Simulation summary

crystal & theory & remark & distance to the nearest Ir atom (at the step's foot) [Å] & Bader charge (at the step's foot) [e] & magnitude of its Hirshfeld spin moment (at the step's foot) [μB] \\
\hline
one adsorbed Ir atom at a B-type step (triangular microfacet) of Ir(111) with an alternating Ir–Ti step edge & r2SCAN+rVV10 & the adatom is metastable, as it's lower once it enters or rearranges the surface; the added element's arrangement is assumed & 2.52 & -0.38 & 0.06 \\